Computed values

Compound	Symmetry	Theory	Net magnetic moment [μB/atom]
tetragonal TlCuO	I-4m2	r²SCAN+rVV10	0.00